DFT results

* Y2LuLaO6 (P3m1): WC (remark: doubtful: it includes the strain energy of another functional's geometry) enthalpy of mixing ΔH_mix from the P3m1 end members LaYO3 and LuYO3 20.28 meV atom⁻¹